First-principles data

cubic Laves phase ZrNi2, r2SCAN-optimized geometry by r2SCAN + SOC (remark: the lattice has imaginary phonons at 295 K in one or more functionals) -> Sharvin conductance per unit area through the (001) plane 0.660 ×10¹⁵ S/m², Sharvin conductance per unit area through the (110) plane 0.692 ×10¹⁵ S/m², Sharvin conductance per unit area through the (111) plane 0.705 ×10¹⁵ S/m²
Ti_3 cluster on the clean AlN(10-10) surface, most stable structure located, not reacted with the substrate by rev-vdW-DF2 (remark: the same calculation in r2SCAN+rVV10 missed its lab check; a much lower form may have been missed; its magnetic state differs between methods; the flat form isn't level) -> detachment energy of one atom to an isolated adatom 1.60 eV
reaction NiCp(NO)(g) + 2 SiH3N(CH3)2(g) → NiSi2(s) + 2 CH3NCH2(g) + 2 C2H2(g) + CO(g) + 9/2 H2(g) + 1/2 N2(g) by optB88-vdW//rev-vdW-DF2 (remark: this method missed its lab check, putting depositions too far uphill) -> ΔEel for the reaction 4.96 eV, free energy of reaction, ΔGr, at 200 °C and a partial pressure of 1 bar for each gas -0.39 eV, free energy of reaction, ΔGr, at 300 °C and a partial pressure of 1 bar for each gas -1.34 eV, free energy of reaction, ΔGr, at 400 °C and a partial pressure of 1 bar for each gas -2.30 eV
coherent epitaxial Mo layer on clean c-TaN(100) by r2SCAN+rVV10 -> biaxial misfit strain relative to the film's own bcc (100) plane (tensile positive) -1.3 %
bond scission of adsorbed W(OH)Cl4 that gives WOCl4* and H* on tungsten (110) by RPBE//rev-vdW-DF2 -> forward barrier Ea,fwd, referenced to the adsorbed reactant 0.74 eV
amorphous indium-zinc oxide (1:3 In:Zn), Zn atom (bonded to 4 O; 3.41 Å from the defect) at an O vacancy holding two H (charge +2; as one H on metal and a hydroxyl; the missing O was bonded to 2 In and 2 Zn; nearest metals Zn at 1.8 Å, Zn at 2.3 Å, In at 2.5 Å, In at 2.6 Å and Zn at 2.8 Å) by LAK on r2SCAN geometries (remark: such values missed their lab check; a learned potential made the glass) -> ⁶⁷Zn quadrupole coupling constant (C_Q) 36.2 MHz
bare β-Si3N4(0001), surface Si atom (bonded to 3 N, and to C of the adsorbate; 0.3 Å below the adsorbate-free surface's top heavy atom; one of 2 alike) beside intact adsorbed aniline, coverage 0.67 per nm² by HSE06 ΔSCF on r2SCAN+rVV10 geometries (remark: its lab check passed, but had no case like this; the surface is metastable, as it has a lower form) -> Si 2p3/2 core ionization energy (relative to the vacuum level of the surface with no adsorbate, calibrated using one experimental peak) 106.94 eV, XPS chemical shift of Si 2p3/2 from the substrate component 0.13 eV
single In adatom on suspended graphene containing a H-passivated divacancy, one H on each of its 4 edge atoms by HSE06+rVV10 on r2SCAN+rVV10 geometries (remark: the same calculation in r2SCAN+rVV10 missed its lab check) -> Eb at the lowest-energy site, relative to the free atom (positive = bound) 1.11 eV, ΔETS for atom permeation, referenced to the gas-phase atom 2.32 eV, relative energy of the deepest site (zero: adatom on pristine sheet) -0.17 eV, relative energy of the pass-through transition state (zero: adatom on pristine sheet) 3.26 eV
CH3 on hydroxylated α-Al2O3(0001) with 15.3 bridging OH per nm², molecular adsorbate, areal density 0.73 nm⁻² by rev-vdW-DF2//r2SCAN+rVV10 (remark: not checked against measurements) -> Ead (negative values indicate attraction to the surface) -0.21 eV
oxygen-deficient ferroelectric o-phase Hf0.5Zr0.5O2 (Pca2_1), uncompensated, O-site vacancy fraction 1.56%, (111) layer biaxially strained by 0%, one Hf16Zr16O63 quasirandom cell, no configurational averaging by r2SCAN+rVV10 -> mean atomic charge of Hf from Bader analysis 2.73 e, mean atomic charge of Zr from Bader analysis 2.61 e, mean atomic charge of O from Bader analysis -1.36 e
amorphous HfO2 with 6.7 F atoms/nm², C atom (bonded to H and 2 C; one of 3 alike) of intact adsorbed pyridine, coverage 0.84 × 10¹⁴ cm⁻² by r2SCAN ΔSCF on r2SCAN+rVV10 geometries (remark: not checked against measurements; one small patch, and a learned potential made the glass; the surface is metastable, as it has a lower form) -> core-level C 1s binding-energy shift (relative to C bonded to H and 2 C in gaseous pyridine, 1.39 and 1.39 Å from its heavy neighbours) 0.20 eV, initial-state part of the C 1s shift (relative to C bonded to H and 2 C in gaseous pyridine, 1.39 and 1.39 Å from its heavy neighbours) 1.35 eV, final-state (screening) part of the C 1s shift (relative to C bonded to H and 2 C in gaseous pyridine, 1.39 and 1.39 Å from its heavy neighbours) -1.15 eV
Be interstitial in a-Al2O3, charge q = +2, average of all cells by DD-PBE0 on r2SCAN geometries (remark: not checked against measurements; a learned potential made the glass) -> diffusion barrier for 10 Å of travel starting at the global-minimum site 2.60 eV
Cu(100) slab, initially bare, with O surface coverage of 7.9 atoms per square nanometre, removal of one surface atom as CuO(g), 1.01 nm^2 surface supercell by r2SCAN+rVV10 (remark: not checked against measurements; an upper bound) -> energy cost of removal at the easiest site found, with any ligands abstracted from the surface 5.75 eV
gas-phase reaction SeHMe → Se + CH4 by ωB97M(2)//PBE0-D3(BJ) (remark: not checked against measurements) -> enthalpy of reaction at 298 K 142.8 kJ mol⁻¹
transition state for diffusion of H into the ferromagnetic Ni(111) surface, H coverage 2.1 atoms/nm², between the most stable surface site and the most stable subsurface site up to 2.15 Å deep by rev-vdW-DF2 -> height h of H above the top atoms of the bare surface -0.22 Å, shortest H–Ni distance 1.56 Å, AIM atomic charge q_H -0.22 e, change in the slab's magnetic moment -0.6 μB
surface reaction MoO2Br2(ads) + BH2(ads) → MoO2Br(ads) + BH2Br(ads) on Mo(110) by harmonic transition-state theory on r2SCAN+rVV10//rev-vdW-DF2 (remark: the same calculation in rev-vdW-DF2 missed its lab check on barriers) -> log10 of the forward rate constant in s⁻¹ at 200 °C, per site at unit coverages 0.9, log10 of the forward rate constant in s⁻¹ at 300 °C, per site at unit coverages 3.0, log10 of the forward rate constant in s⁻¹ at 400 °C, per site at unit coverages 4.5, log₁₀(k_−1/s⁻¹), reverse step, per site with θ = 1 for each reacting adsorbate, T = 300 °C 11.6
In-Ga-Zn oxide (amorphous, 1:3:6 metal atomic ratio), Zn atom (neighbours O at 2.00, 2.02, 2.03, 2.10 and 2.29 Å; H at 1.79 Å; nearest metal Ga at 2.87 Å; 1.79 Å from the defect) at interstitial H (charge 0; as H on metal; nearest metals Zn at 1.8 Å, Ga at 2.8 Å, Zn at 2.9 Å, Zn at 3.0 Å and Zn at 3.2 Å) by LAK on r2SCAN geometries (remark: a learned potential made the glass; the structure isn't a minimum in HSE06; this form is never the stable one in HSE06) -> l = 0 component of the spin population in the atom's PAW augmentation sphere -0.005 electrons, atomic p spin population (PAW sphere) 0.014 electrons, l = 2 spin population in the atom's PAW augmentation sphere 0.075 electrons
H⁺ release from aqueous [Pd(NO3)(H2O)3]⁺ to form dissolved [Pd(NO3)(OH)(H2O)2], ligand, in any protonation state: nitrate by ωB97M-V/SMD//B3LYP-D4 with no outer waters and a literature proton hydration energy (remark: this method missed its lab check; the method's mean absolute error on like measurements is 4.1 log units) -> pK_a at 25 °C 0.1, standard-state reaction Gibbs free energy (25 °C) 0.4 kJ mol⁻¹
EtOH adsorbed on bare Cu2O(111), molecular adsorbate, areal density 0.81 nm⁻² by rev-vdW-DF2//r2SCAN+rVV10 -> Ead (negative values indicate attraction to the surface) -1.15 eV
NH adlayer on the Sc/Si-terminated ScSi(010) surface (c < a < b), cell cross-section 1.16 nm^2 by r2SCAN+rVV10//rev-vdW-DF2 (remark: not checked against measurements; the surface itself rearranges; at best metastable in rev-vdW-DF2; may be far too high, as forms that rebuild the surface were set aside) -> average formation energy per adsorbed species at 13.8 per square nanometre, relative to NH3 and H2 in the gas phase -0.40 eV
Ni2Al3 [P-3m1], Al vacancy by r2SCAN + transition-state theory with r2SCAN vibrations (remark: this method missed its lab check on diffusion in compounds) -> lg D of the migrating defect in the [001] direction (c axis), D in cm² s⁻¹, 300 °C -10.6
InGaZnO4 with an amorphous structure, O atom (bonded to 3 In and 1 Zn; 3.36 Å from the defect) at an O vacancy (charge +2; the missing O was bonded to 1 In and 2 Ga; nearest metals In at 2.1 Å, Ga at 2.6 Å, Ga at 2.7 Å, Ga at 2.8 Å and Zn at 3.0 Å) by HSE06 on r2SCAN geometries (remark: such values missed their lab check; a learned potential made the glass; includes a lasting rearrangement of the glass) -> ¹⁷O quadrupolar coupling constant C_Q -2.90 MHz
hydroxylated ZrO2 (monoclinic) (-111), 4.5 bridging OH/nm^2, reaction O-Hf(NEtMe)3* + H2O → O-Hf(NEtMe)2(OH)* + HNEtMe (co-reactant's ligand exchange; following O-H* + Hf(NEtMe)4 → O-Hf(NEtMe)3* + HNEtMe; the grafted Hf is bonded to two O of the surface), periodic surface cell, 1.33 nm² by RPBE//r2SCAN+rVV10 (remark: r2SCAN+rVV10 missed its lab check on barriers; a higher saddle may lie on the way; the barrier may be largely the molecule's release from another site) -> activation barrier relative to the adsorbed state 0.82 eV, saddle-point energy relative to the separated reactants 0.31 eV, reverse barrier height with respect to the products in their adsorbed state 0.66 eV
aqueous conversion of [As(C4H3O6)(OH)3]⁻ (octahedral, singlet, ligand bound by 2 alcohol O and 1 carboxyl O, protonated at carboxyl O) to [As(C4H4O6)(OH)4]⁻ (octahedral, singlet, ligand bound by 2 alcohol O, protonated at carboxyl O ×2), balanced by liquid water; ligand, in any protonation state: L-tartrate by ωB97M-V/SMD//B3LYP-D4 with no outer waters (remark: not checked against measurements) -> ΔG° at 25 °C 17.1 kJ mol⁻¹
amorphous Ga-Zn oxide (Ga:Zn = 1:1), O atom (bonded to 2 Ga and 1 Zn; 2.81 Å from the defect) at interstitial H (charge -1; as H on metal; nearest metals Zn at 1.6 Å, Ga at 2.2 Å, Ga at 2.4 Å, Ga at 2.9 Å and Ga at 3.0 Å) by LAK on r2SCAN geometries (remark: such values missed their lab check; a learned potential made the glass; usually not the lowest form at this charge) -> ¹⁷O quadrupolar coupling constant C_Q 4.69 MHz
B-doped wurtzite AlN with B on 8.33% of cation sites, filling adjacent (0001) planes one after another, Al44B4N48 supercell, cell relaxed to zero stress, no domain walls by DFT (r2SCAN) (remark: not checked against measurements) -> piezoelectric tensor component e33 1.46 C m⁻², piezoelectric tensor component e31 -0.50 C m⁻², piezoelectric tensor component e15 -0.22 C m⁻², piezoelectric modulus e31,f of a laterally clamped film -0.91 C m⁻²
Tl interstitial in carbon-doped oxide (SiCOH) with CH3:Si = 2:3, charge q = +1, average of all cells by DFT (r2SCAN) (remark: the glass is a bond-switching model) -> Bader charge of thallium (Tl) at the beginning of the diffusion hop 0.87 e, M_tot at the migration IS 0 μB, nearest-neighbour distance of Tl in the initial state of migration 2.76 Å, lattice strain energy of the amorphous network before the migration jump 0.29 eV
amorphous In-Ga-Zn oxide (In:Ga:Zn = 1:3:2), In atom (neighbours O at 2.10, 2.10, 2.23, 2.24, 2.40 and 2.44 Å; nearest metal Ga at 3.07 Å; 3.75 Å from the defect) at an O vacancy (charge +1; the missing O was bonded to 1 In and 3 Ga; nearest metals Ga at 1.6 Å, Ga at 1.8 Å, Ga at 2.3 Å, In at 2.4 Å and Ga at 3.2 Å) by LAK on r2SCAN geometries (remark: a learned potential made the glass; this form is never the stable one in HSE06) -> l = 0 component of the spin population in the atom's PAW augmentation sphere 0.002 electrons, atomic p spin population (PAW sphere) 0.000 electrons, l = 2 spin population in the atom's PAW augmentation sphere 0.000 electrons
Ni3Sb [Pmmn], with the a axis shorter than b by r2SCAN + Boltzmann transport (remark: this method missed its lab check) -> electron mean free path in the a direction at 295 K, as the ρλ product over the electron-phonon resistivity 7.71 nm, electron mean free path λ along b at 295 K, from the ρλ product and the phonon-limited resistivity 7.54 nm, λc at 295 K, electron mean free path from (ρλ)_c/ρph,c 7.57 nm, λe along a (current-weighted, T = 295 K) 8.14 nm, b-axis electron mean free path at 295 K (current-weighted average) 8.17 nm, λe along c (current-weighted, T = 295 K) 8.03 nm
CH3C(O)O adsorbed on the Co(0001) surface by optB88-vdW//rev-vdW-DF2 (remark: the same calculation in rev-vdW-DF2 missed its lab check) -> formation energy relative to CH4(g), H2O(g) and H2(g) 1.14 eV
Zr(NEtMe)4 adsorbed on Si0.5Ge0.5(100)-(2×1), with one H on each dimer atom, coverage 0.41 per nm², intact by rev-vdW-DF2//r2SCAN+rVV10 (remark: not checked against measurements; one random arrangement of the alloy) -> Ead (negative values indicate attraction to the surface) -0.69 eV
bare r-TiO2(110) (rutile phase), N atom (in C2H6N; bonded to 2 C, and to Ti of the surface) of the adsorbed product of the step Hf(NMe2)4 → Hf(NMe2)3* + NMe2*, coverage 0.87 × 10¹⁴ cm⁻² by r2SCAN ΔSCF on r2SCAN+rVV10 geometries (remark: its lab check passed, but had no case like this; the product may have lower forms) -> N 1s core ionization energy (relative to the vacuum level of the surface with no adsorbate, calibrated using one experimental peak) 403.55 eV